First-principles data

Compound, Symmetry, Case, Theory, Remark, Result, expt.
HfVW₂O₁₀ (hafnium vanadium tungsten oxide), Cm, -, PET-OMat-S (machine-learned potential), -, θ_D from elastic constants 439.7 K, -
NbRhAu intermetallic, I4mm, -, OFR2, -, average DOS within approximately ±0.2 eV of the Fermi level 0.620 states/eV per atom; ⟨v_F⟩ 3.608 10⁵ m/s, -
corundum-type Ti₂O₃, -, -, DFT-r2SCAN, -, average DOS within approximately ±0.4 eV of the Fermi level 0.533 states/eV per atom; G_Hill 97.14 GPa; VRH Young's modulus 255.8 GPa; elastic modulus C11 357.7 GPa; elastic modulus C12 160.0 GPa; elastic modulus C13 183.6 GPa, "shear modulus 93.92 GPa (α-Al2O3 type, 300 K, Hill average of single-crystal constants, ultrasonic pulse)"
RbMnO₆I, P312, -, PBEsol+U, -, theoretical maximum gap around the Fermi energy 1.810 eV; theoretical E_gap (HOMO-LUMO) 1.810 eV, -
AsO2, -, "P substituting for O (site 1 of 3) in a sheet, 1 in 16", DFT-HSE06, doubtful, electron affinity (EA) 5.85 eV, -
IrNi₃B₂ (iridium nickel boride), -, "film, in (100) orientation,, approximately 11 Å thick, {111} in cubic notation, with rhodium replacing the outermost iridium", DFT-r2SCAN, -, average DOS within approximately ±0.2 eV of the Fermi level 0.488 states/eV per atom, -
Hf₂TaSSe₅, -, "substitutional Bi impurity at the Ta site (Bi_Ta) in a sheet, site fraction 1/5", BEEF-vdW, doubtful: it includes the strain energy of another functional's geometry, substitutional energy 1.35 eV, -
Sr₃Pd intermetallic, Cmcm, "substitutional Ca impurity at the Sr site (Ca_Sr) (14-fold site), site fraction 1/18", DFT-HSE06, -, substitutional energy 0.00 eV, -
gamma-TaNO, -, "(001) surface plane, film thickness 6.4 Å", DFT-r2SCAN, -, surface formation energy 1.23 J m⁻², -
HfAu2In, Fm-3m, "Zn substituting for In, 1 in 8", SCAN+rVV10, -, average DOS within approximately ±0.4 eV of the Fermi level 0.264 states/eV per atom, -
CoPd₅As (cobalt palladium arsenide), P4/mmm, "neutral Pd-on-As antisite (Pd_As), cell size N_atoms = 28", PBEsol+DMFT, -, largest persistent d-electron local moment in the paramagnet 1.910 μB; largest instantaneous d-electron local moment 2.011 μB, -
Pb₃TiO₅ (lead titanium oxide), P2₁, "substitutional Li impurity at the Pb site (Li_Pb) (site 2 of 3), site fraction 1/12", DSH, -, theoretical maximum gap around the Fermi energy 2.636 eV; theoretical E_gap (HOMO-LUMO) 1.613 eV; total magnetic moment per cell 1 μB, -
SrGaAlSe₄ (strontium gallium aluminum selenide), P4/nbm, "(101) surface plane, film thickness 9.6 Å", HSE12, -, electron affinity (EA) 3.30 eV, -
WPt₄ intermetallic, I4/m, "(110) surface plane, film thickness 13.2 Å", DFT-PBEsol, -, WF 5.13 eV, -
BaPtTeO6, P312, "(11-20) surface, 7.9 Å film", r2SCAN+rVV10, "doubtful: the cells may differ in a second way, such as a distortion that only some of them made, so their differences needn't come from the stated change", E_vac − E_VBM 5.80 eV, -
Ni₅GaSe₈ (nickel gallium selenide), I-4m2, -, DFT-HSE06, -, average DOS within approximately ±0.4 eV of the Fermi level 0.489 states/eV per atom, -